Computed values

the gas-phase reaction AlH2(NMe2) → AlH + HNMe2; ωB97M-V//PBE0-D3(BJ) (remark: not checked against measurements; the program warned about an electronic state); activation enthalpy at 298 K (one step): 286.3 kJ/mol; Gibbs energy of activation at 298 K and 1 bar (one step): 283 kJ/mol; Gibbs energy of activation at 500 K and 1 bar (one step): 281 kJ/mol; Gibbs energy of activation at 700 K and 1 bar (one step): 280 kJ/mol
the gas-phase abstraction Ni(tmeda)Cl2 + OH → Ni(CH3N(CH3)CH2CHN(CH3)CH3)Cl2 + H2O, tmeda: tetramethylethylenediamine; r2SCAN-D4//ωB97X-D3(BJ) (remark: the same calculation in ωB97M-V missed its lab check on activation energies; spin-contaminated); activation enthalpy at 298 K (from separated reactants, doublet path): -38.9 kJ/mol